1. Ge3Si3N8 [Pm], neutral Ge vacancy (site 2 of 3), 28-atom cell: RPBE+D3 net spin magnetisation per cell 4.001 Bohr magnetons, largest single-site spin moment (m_max) 0.680 Bohr magnetons
2. ordered W0.5Mo0.5O2Br2 [Pm], nanosheet, 1 layer: HSE06@PBE theoretical band gap 2.20 eV
3. K2TaSbO6 [Fm-3m]: GGA-PBEsol lattice constant a 7.951 Å
4. cubic Ag2O [Pn-3m], (111) surface plane, 8.1 Å film: DFT-LDA ionization potential (IP) 5.53 eV